{"formula": "SrPt2Si", "sg": "P6_222, no. 180", "case": "(11-20) facet, thickness t = 7.2 Å", "xc": "HSE12s", "theoretical electronic band gap [eV]": 0.00}
{"formula": "MgZn5O6", "sg": "C2/m, no. 12", "case": "(100) facet, thickness t = 19.1 Å", "xc": "DFT-r2SCAN", "surface formation energy [J/m^2]": 0.87}
{"formula": "Na2AgPO4", "sg": "I-42m, no. 121", "case": "(100) facet, thickness t = 4.8 Å", "xc": "DFT-HSE06", "theoretical electronic band gap [eV]": 4.23}
{"formula": "InAlGaBP4", "sg": "Pm, no. 6", "xc": "r²SCAN0", "theoretical electronic band gap [eV]": 2.03}